Computed values

An ordered alloy with Mn substituting for 1 of 8 Ga atoms in gallium arsenide (space group F-43m, cubic) (neutral Ga7MnAs8 cell of symmetry F-43m, in tension along [111], other stresses relaxed) was studied in DFT-r2SCAN, where its magnetic moment per 16-atom cell at 0% tensile strain equals 4 Bohr magnetons, its magnetic moment per 16-atom cell at 1% tensile strain equals 4 Bohr magnetons, its magnetic moment per 16-atom cell at 2.5% tensile strain equals 4 Bohr magnetons, its magnetic moment per 16-atom cell at 5% tensile strain equals 4 Bohr magnetons, its magnetic moment per 16-atom cell at 7.5% tensile strain equals 4.01 Bohr magnetons and its magnetic moment per 16-atom cell at 10% tensile strain equals 4.03 Bohr magnetons.